Crystal & Space group & System & Functional & Remark & Result \\
\hline
bixbyite In2O3 & - & Cd atom occupying an In lattice site, In site, CN = 6 (O), d_avg = 2.19 Å, M = 2 μB (q = +1), 1 μB (q = 0) & DFT-r2SCAN & the same atoms are lower as another defect; such energies were too low in their lab check & vertical emission energy for radiative electron capture at charge state +1 1.28 eV \\
monoclinic ZrO2 & - & Sb atom occupying a Zr lattice site, μ_tot(q = 0) = 1 μB, μ_tot(q = -1) = 0 μB & DD-r2SCAN & one charge is never the lowest (negative U); such values missed their lab check & vertical emission energy for radiative electron capture at charge state 0 1.53 eV; vertical absorption energy for exciting an electron from the defect at charge -1 to the conduction band 3.96 eV \\
m-HfO2 & - & complex of a Ba atom occupying a Hf lattice site and a F atom occupying an O lattice site, O site, CN = 3 (Hf), d_avg = 2.08 Å, M = 1 μB (q = -2), 0 μB (q = -3) & HISS & it has rearranged away from the named sites; one charge is never the lowest (negative U); the host also self-traps holes; such values missed their lab check & vertical optical emission energy, defect to valence band, charge -3 before capture 5.36 eV \\
alpha-Al2O3 & R-3c & Mn atom occupying an Al lattice site, μ_tot(q = +1) = 3 μB, μ_tot(q = 0) = 4 μB & DD-r2SCAN & such values missed their lab check & vertical emission energy for radiative electron capture at charge state +1 5.30 eV; vertical absorption energy for exciting an electron from the defect at charge 0 to the conduction band 8.38 eV; vertical optical emission energy, defect to valence band, charge 0 before capture 1.77 eV; vertical excitation energy from the VBM to the defect level, initial charge state +1 4.85 eV \\
4H-SiC & P63mc & P on C's site next to a vacancy of C, on the hexagonal site of C and the quasi-cubic site of C, net spin 1 μB at charge +2 and 0 μB at charge +1, in a metastable form at charge +2 & DFT-HSE06 & such energies were too low in their lab check & vertical emission energy for radiative electron capture at charge state +2 1.58 eV; vertical absorption energy for exciting an electron from the defect at charge +1 to the conduction band 2.78 eV; vertical optical emission energy, defect to valence band, charge +1 before capture 0.36 eV; vertical excitation energy from the VBM to the defect level, initial charge state +2 1.56 eV \\
alpha-quartz SiO2 & - & complex of a C atom occupying an O lattice site and an interstitial Cu atom, μ_tot(q = -2) = 1 μB, μ_tot(q = -3) = 0 μB, q = -2 in a metastable atomic configuration & DFT-HSE06 & one charge is never the lowest (negative U); an unsure charge correction; such energies were too low in their lab check & vertical emission energy for radiative electron capture at charge state -2 0.84 eV; vertical absorption energy for exciting an electron from the defect at charge -3 to the conduction band 3.15 eV; vertical optical emission energy, defect to valence band, charge -3 before capture 4.67 eV; vertical excitation energy from the VBM to the defect level, initial charge state -2 6.98 eV \\
anatase TiO2 & I41/amd & Cr on Ti's site, net spin 2 μB at charge +2 and 1 μB at charge +1 & DFT-HSE06 & the same atoms are lower as another defect; the spin is unsure; such energies were too low in their lab check & vertical emission energy for radiative electron capture at charge state +2 1.59 eV \\
MgO & - & Tc atom occupying a Mg lattice site, μ_tot(q = 0) = 1 μB, μ_tot(q = -1) = 0 μB & DD-r2SCAN & such values missed their lab check & vertical emission energy for radiative electron capture at charge state 0 0.92 eV; vertical absorption energy for exciting an electron from the defect at charge -1 to the conduction band 3.41 eV; vertical optical emission energy, defect to valence band, charge -1 before capture 5.21 eV; vertical excitation energy from the VBM to the defect level, initial charge state 0 7.71 eV \\